First-principles data

Compound & System & Theory & Remark & Result \\
\hline
N on O's site in amorphous InGaZnO4 of low density (4.75 g/cm³) & at an O site originally bonded to Ga at 1.83 Å, In at 2.10 Å, In at 2.21 Å & HSE06 (relaxed in HSE06) & a learned potential made the glass; not checked against measurements, and a related check on crystals missed; one site in one model & reaction energy of filling the O vacancy (negative if favourable) (from ½N2, charge 0 when empty and -1 when filled, Fermi level at the conduction band minimum) 0.92 eV; reaction energy of filling the O vacancy (negative if favourable) (from ½N2, charge +2 when empty and -1 when filled, Fermi level at the conduction band minimum) -0.68 eV \\
hydroxylated (101) surface of α-cristobalite SiO2, 4.9 OH nm⁻², all single silanols & reaction O-Sn(NMe2)3* → O-SnH(NMe2)2* + MeN=CH2 (β-hydride elimination; following O-H* + Sn(NMe2)4 → O-Sn(NMe2)3* + HNMe2; the grafted Sn is bonded to one O of the surface), 1.63 nm² supercell & r2SCAN+rVV10 & not checked against measurements & activation barrier 2.17 eV \\
CH4 on CH3/Ru(0001) at a precoverage of 6.9 CH3/nm² & supercell area of 1.02 nm² & optB88-vdW//rev-vdW-DF2 & the same calculation in rev-vdW-DF2 missed its lab check on clean surfaces & adsorption energy (negative if bound) -0.26 eV; change in adsorption energy from the clean surface (positive if weaker) -0.10 eV \\
monoclinic hafnium(IV) oxide & point defect N_{O}, charge 0, spin 1/2, on the O site with 3 Hf at a mean 2.08 Å, about C1 symmetry, nucleus: O with 3 Hf at 2.04 to 2.14 Å, 2.8 Å from the atom with the most spin & HSE06 & this charge is never the stable one & net p spin on the atom (in its PAW sphere) 0.025 electrons \\